Simulation summary

gaseous In(NEtMe) was studied in PBE0-D3(BJ), where its dipole moment equals 0.30 D, its HOMO level equals -5.54 eV, its computed energy difference between the LUMO and the HOMO equals 4.19 eV, its ZPVE equals 285.0 kJ/mol, its S°_298 equals 357 J/(mol K) and its harmonic wavenumber of the strongest infrared band equals 2946 cm⁻¹. gaseous BCl2(NCO) was studied in PBE0-D3(BJ), where its dipole moment equals 0.10 D, its HOMO level equals -9.10 eV, its computed energy difference between the LUMO and the HOMO equals 7.19 eV, its ZPVE equals 54.2 kJ/mol, its S°_298 equals 339 J/(mol K) and its harmonic wavenumber of the strongest infrared band equals 2405 cm⁻¹. a neutral B atom interacting with a neutral Os atom in vacuum (lowest electronic state located, positive if the negative end points away from Os) was studied in scalar-relativistic r2SCAN, where its dipole moment with the atoms 0.5 Å apart equals -1.34 D, its dipole moment with the atoms 0.6 Å apart equals -1.14 D, its dipole moment with the atoms 0.7 Å apart equals -1.11 D, its dipole moment with the atoms 0.8 Å apart equals -1.49 D, its dipole moment with the atoms 0.9 Å apart equals -0.14 D and its dipole moment with the atoms 1 Å apart equals 1.05 D. gaseous ReO3(NH2) (name: amidotrioxorhenium) was studied in ωB97M-V without VV10//ωB97X-D3(BJ), where its dipole moment equals 4.13 D. gaseous Cr(PF3)4 was studied in PBE0-D3(BJ), where its dipole moment equals 3.16 D, its HOMO level equals -7.25 eV, its computed energy difference between the LUMO and the HOMO equals 3.95 eV, its ZPVE equals 114.7 kJ/mol, its S°_298 equals 605 J/(mol K) and its harmonic wavenumber of the strongest infrared band equals 878 cm⁻¹. a neutral Mn atom interacting with a neutral Ru atom in vacuum (lowest electronic state located, positive if the negative end points away from Ru) was studied in scalar-relativistic r2SCAN, where its dipole moment with the atoms 0.6 Å apart equals -0.55 D, its dipole moment with the atoms 0.7 Å apart equals -0.60 D, its dipole moment with the atoms 0.8 Å apart equals -0.48 D, its dipole moment with the atoms 0.9 Å apart equals -0.86 D, its dipole moment with the atoms 1 Å apart equals -0.86 D and its dipole moment with the atoms 1.1 Å apart equals -0.56 D. Within ωB97M-V without VV10//ωB97X-D3(BJ), gaseous Te(iPr)Cl (name: chloro(isopropyl)tellurium) is found to have a dipole moment of 2.80 D. Within ωB97M-V without VV10//ωB97X-D3(BJ), gaseous FeOBr (name: bromooxoiron) is found to have a dipole moment of 0.58 D. Within ωB97M-V without VV10//ωB97X-D3(BJ), gaseous AlMe2(OCH2CF3) (name: dimethyl(2,2,2-trifluoroethoxo)aluminium) is found to have a dipole moment of 2.02 D. Within ωB97M-V without VV10//ωB97X-D3(BJ), gaseous FeF(CO)4 (name: tetracarbonylfluoroiron) is found to have a dipole moment of 3.03 D. gaseous Ga(CH3)F2 was studied in ωB97X-D3(BJ), where its dipole moment equals 3.56 D. Within scalar-relativistic r2SCAN, a neutral O atom interacting with a neutral Tl atom in vacuum (lowest electronic state located, positive if the negative end points away from Tl) is found to have a dipole moment with the atoms 0.5 Å apart of 3.25 D, a dipole moment with the atoms 0.6 Å apart of 2.86 D, a dipole moment with the atoms 0.7 Å apart of 2.86 D, a dipole moment with the atoms 0.8 Å apart of -1.36 D, a dipole moment with the atoms 0.9 Å apart of -1.21 D and a dipole moment with the atoms 1 Å apart of -0.85 D. Within scalar-relativistic r2SCAN, a neutral Te atom interacting with a neutral Os atom in vacuum (lowest electronic state located, positive if the negative end points away from Os) is found to have a dipole moment with the atoms 0.4 Å apart of 1.58 D, a dipole moment with the atoms 0.45 Å apart of 2.45 D, a dipole moment with the atoms 0.5 Å apart of 3.47 D, a dipole moment with the atoms 0.6 Å apart of -0.26 D, a dipole moment with the atoms 0.7 Å apart of -4.18 D and a dipole moment with the atoms 0.8 Å apart of -3.86 D. Within ωB97X-D3(BJ), gaseous Al(NH2NH)(CH3)Cl is found to have a dipole moment of 3.46 D. Within PBE0-D3(BJ), gaseous Sr(OEt)2 is found to have a dipole moment of 4.34 D, a HOMO level of -6.19 eV, a computed energy difference between the LUMO and the HOMO of 4.85 eV, a ZPVE of 361.1 kJ/mol, a S°_298 of 456 J/(mol K) and a harmonic wavenumber of the strongest infrared band of 1193 cm⁻¹. gaseous ZnEt2(SMe2) (name: (dimethyl sulfide)diethylzinc) was studied in ωB97M-V without VV10//ωB97X-D3(BJ), where its dipole moment equals 2.97 D.